When the (11-20) surface of Mg4IrPdIn2 in P-6m2 (11.5 Å film) is calculated with r²SCAN, the density of states within about 0.2 eV of the Fermi level is 0.549 states/eV per atom.
When a tetragonal SnNi2Pu2(100) slab in P4/mbm, tetragonal (10.5-Å-thick slab) is calculated with PBEsol (remark: not the ground state), the density of states within about 0.2 eV of the Fermi level is 3.322 states/eV per atom, the spin polarisation near the Fermi level is 85.68 % and the largest spin moment on one atom is 4.951 μB.
When a nanosheet of tetragonal Ti3Te2 in I4/mmm, tetragonal (N = 2 layers) is calculated with rVV10, the density of states within about 0.2 eV of the Fermi level is 0.997 states/eV per atom.
We ran r²SCAN+SOC on the (100) surface of LaPdGeN in P4/nmm (5.9 Å film) and found that its density of states within about 0.2 eV of the Fermi level is 0.426 states/eV per atom.